Computed values

In3Ga8 [Immm, no. 71]
functional: r2SCAN meta-GGA
Im ε_inter at ħω = 3 eV: 13
Im ε_inter at ħω = 5 eV: 2.4